{"formula": "beta-quartz SiO2", "case": "under biaxial strain of +1.5% in the (0001) plane", "xc": "DFT (PBE)", "energy relative to the unstrained cell [meV/atom]": 2.748, "mean in-plane stress, positive in tension [GPa]": 2.187}